Crystal  Symmetry  System  Method  Result
rhombohedral strontium cobalt fluoride SrCoF<sub>6</sub>  R-3m, No. 166  +2.25% uniaxial deformation along [1-100], cell otherwise fixed  r2SCAN meta-GGA  largest single-site spin moment (m<sub>max</sub>) 3.471 Bohr magnetons; strain energy 1.730 meV atom⁻¹; axial stress under uniaxial loading (tensile positive) 1.796 GPa
rhombohedral nickel platinum fluoride NiPtF<sub>6</sub>  R-3, No. 148  -  BLYP  largest single-site spin moment (m<sub>max</sub>) 1.640 Bohr magnetons
rhombohedral AuCrS2  R-3m, No. 166  (10-10)-plane biaxial strain: -2%  WC  largest single-site spin moment (m<sub>max</sub>) 2.834 Bohr magnetons
rhombohedral magnesium lutetium rhodium oxide MgLu<sub>2</sub>RhO<sub>6</sub>  R-3, No. 148  -  HSE06 hybrid DFT  largest single-site spin moment (m<sub>max</sub>) 0.632 Bohr magnetons